DFT results

According to PBEsol on HSE06 geometries, the F–As complex (FO–AsSi) in low quartz (SiO₂) (charge -1, spin 1/2, about C1 symmetry, nucleus: O with 1 Si at 1.58 Å and 1 As at 2.04 Å, 2.04 Å from the atom with the most spin) (remark: this charge is never the stable one) has an isotropic ¹⁷O hyperfine coupling a of -29.2 MHz, an axial ¹⁷O hyperfine coupling b (A∥ = a + 2b) of -10.8 MHz and a net spin on the atom (in its Voronoi cell) of 0.075 electrons.
According to optB88-vdW//r²SCAN+rVV10, the reaction acetone → C3H5O* + H* (by C-H scission) on bare Ru(0001) (1.01 nm² cell) (remark: not checked against measurements) has a reaction energy (from the separated reactants to the adsorbed products, with the surface annealed) of -1.48 eV.
At the LAK on r²SCAN geometries level, an In atom (bonded to 6 O; to 5 O without the defect; 3.48 Å from the defect) at interstitial H (charge +1; as a hydroxyl; nearest metals Zn at 2.5 Å, In at 2.6 Å, In at 2.7 Å, In at 3.1 Å and Ga at 3.2 Å) in a-In–Ga–Zn–O with cation ratio In:Ga:Zn = 5:1:6 (remark: such values missed their lab check, which had only other elements; a learned potential made the glass) shows a quadrupole coupling C_Q of ¹¹⁵In of -302 MHz.
According to r²SCAN+rVV10, a 5-layer stack of MoS2 in AbA CaC AbA BcB CaC stacking (sites lettered from the bottom, anions in capitals) (remark: not checked against measurements) has a mean electrostatic potential at layer 2's atoms minus layer 1's (from the bottom) of 61.6 mV, an electron transfer upward from layer 1 to layer 2 of -1.81 ×10¹² cm⁻², a mean electrostatic potential at layer 3's atoms minus layer 2's (from the bottom) of -55.2 mV, an electron transfer upward from layer 2 to layer 3 of 1.79 ×10¹² cm⁻², a mean electrostatic potential at layer 4's atoms minus layer 3's (from the bottom) of -56.6 mV and an electron transfer upward from layer 3 to layer 4 of 1.77 ×10¹² cm⁻².
According to r²SCAN+rVV10, the reaction PH3 → PH2* + H* (with the H going to the surface's O) on a-Al₂O₃ slab with 7.2 surface OH per nm² (1.11 nm² cell) (remark: one patch of a glass that a learned potential made; other bonds change too; the slab has a lower form) has a H-O distance at the transition state (a bond that the reaction forms) of 1.17 Å, a P-Al distance at the transition state (a bond that the reaction forms) of 2.54 Å, a P-H distance at the transition state (a bond that the reaction breaks) of 1.87 Å, a lower bound on the transition state's imaginary frequency of 731 cm-1 and a zero-point correction to the transition-state energy (relative to the separated reactants) of -0.02 eV.
According to r²SCAN+rVV10, a free-standing (110) film of 8 cation layers cut from polar orthorhombic (Pca21) HfO2 (polar axis c, 2×1 cell, bare) (remark: not checked against measurements) has a polar displacement in the film's middle as a share of the bulk's (along the bulk's direction) of 96 %, a polar displacement of the cations relative to the anions in the film's middle (in-plane magnitude) of 0.277 Å and a polar displacement of the cations relative to the anions in the film's middle (out-of-plane magnitude) of 0.000 Å.
At the ωB97M-V/SMD//B3LYP-D4 level, the transition state in the aqueous cleavage of the Si-O bond of Si(CH3)3-OSi(CH3)2(OSi(CH3)3) by acid hydrolysis with H3O⁺ (3 further explicit waters, etchant at 1 mol/L, direct path with no adduct; at this point: Si-O forms and Si-O breaks) shows a Si-O Wiberg bond order (bond to the leaving group) of 0.46, an intrinsic atomic orbital charge on the central Si of 1.51 e, an intrinsic atomic orbital charge on the leaving O of -0.82 e and a Si-O Wiberg bond order (forming bond) of 0.17.
At the DD-PBE0 on HSE06 geometries level, a C interstitial (Cᵢ) in zinc-blende Si₀.₅Ge₀.₅ [No. 216] (an ordered alloy, charge -1, spin 1/2, about Cs symmetry, nucleus: Ge with 4 Si at 2.37 to 2.40 Å, 3.72 Å from the atom with the most spin, mean of 2 alike) (remark: the isotropic part lacks core polarization) shows an isotropic ⁷³Ge hyperfine coupling a of -12.4 MHz and an axial ⁷³Ge hyperfine coupling b (A∥ = a + 2b) of -1.19 MHz.
At the LAK on r²SCAN geometries level, an O atom (of a hydroxyl; neighbours Ga at 1.93 Å (which has 5 O), In at 2.12 Å (5 O); H at 0.993 Å; 0.99 Å from the defect) at interstitial H (charge +1; as a hydroxyl; nearest metals Ga at 2.4 Å, In at 2.6 Å, In at 2.6 Å, In at 2.9 Å and In at 3.2 Å) in amorphous In-Ga-O with In:Ga = 1:1 (remark: such values missed their lab check; a learned potential made the glass) shows a quadrupole coupling C_Q of ¹⁷O of 6.16 MHz and a field-gradient asymmetry η of 0.63.
According to r²SCAN-D4/SMD//B3LYP-D4, Si–O bond cleavage in SiF₃-OSi(OH)F₂ (a cluster model of SiO₂) by HF in aqueous solution (3 further explicit waters, etchant at 1 mol/L, associative path) (remark: this method missed its lab check) has a Gibbs energy barrier at 25 °C (largest rise from the reactants or any minimum reached first) of 19.2 kJ/mol and a log10 of the Eyring rate per bond in s⁻¹ (25 °C, 1 mol/L of etchant) of 9.4.
At the PBE0-D3(BJ)//ωB97X-D3(BJ) level, the separation of gas-phase Ga(SiH₃) into neutral Ga and SiH₃ fragments (remark: not checked against measurements) shows a bond dissociation energy at 0 K of 2.24 eV.
At the r²SCAN level, an In atom (bonded to 4 O; 3.53 Å from the defect) at an O vacancy (charge 0; the missing O was bonded to 3 In; nearest metals In at 1.5 Å, In at 1.9 Å, In at 2.9 Å, In at 3.5 Å and In at 3.7 Å) in a-In–Ga–Zn–O with cation ratio In:Ga:Zn = 4:1:1 (remark: such values missed their lab check, which had only other elements; a learned potential made the glass; the structure isn't a minimum in HSE06) shows a quadrupole coupling C_Q of ¹¹⁵In of -237 MHz and a field-gradient asymmetry η of 0.82.
According to transition-state theory on HSE06-D3(BJ)//r²SCAN+rVV10, the reaction N-H* + RuCp2 → N-Ru(C5H5)* + CpH (RuCp2 = bis(cyclopentadienyl)ruthenium) at a full inhibitor layer of butanal (bound by butanal → C4H8O*; 0.9 per nm²) on a-Si₃N₄ slab terminated by NH₂ (4.3 nm⁻²) and NH (4.3 nm⁻²) (1.16 nm² cell, gas at 10 Pa) (remark: not checked against measurements; its edge-sharing tetrahedra may be unusually reactive; one patch of a glass that a learned potential made; the slab has a lower form; with estimated vibrations) has a log10 of the net rate per site in s⁻¹, ignoring competing reactions (150 °C) of -20.4, a log10 of the net rate per site in s⁻¹, ignoring competing reactions (250 °C) of -16.5 and a log10 of the net rate per site in s⁻¹, ignoring competing reactions (350 °C) of -14.0.
At the ωB97M-V//PBE0-D3(BJ) level, the gas-phase reaction Si(NEtMe)4 → Si(NEtMe)3 + NEtMe (remark: not checked against measurements) shows a bond dissociation enthalpy at 298 K of 423.8 kJ/mol, a Gibbs energy of reaction at 298 K and 1 bar of 359 kJ/mol, a Gibbs energy of reaction at 500 K and 1 bar of 315 kJ/mol and a Gibbs energy of reaction at 700 K and 1 bar of 271 kJ/mol.
At the B2GP-PLYP-D3(BJ)//ωB97X-D3(BJ) level, the gas-phase dissociative electron attachment e⁻ + Se(NH2)(OiPr) → Se(OiPr)⁻ + NH2 (remark: not checked against measurements) shows a thermochemical threshold energy at 0 K of 0.72 eV.
According to r²SCAN+rVV10, a Cl atom (no bond to the surface; accepting an H bond from N, accepting 2 H bonds from O) of reacted HCl (split into Cl (with no bond to the surface) and H (on O)) on AlN (10-10) face with all top aluminum sites singly occupied by OH and all top nitrogen sites singly occupied by hydrogen (coverage 1.08 per nm²) (remark: the surface is metastable, as it has a lower form; other products may be lower) has a hydrogen-bond length from H to its acceptor (accepted from N) of 2.29 Å, a shortest hydrogen-bond length from H to its acceptor (accepted from O) of 1.79 Å and a height above the adsorbate-free surface's top heavy atom of 1.2 Å.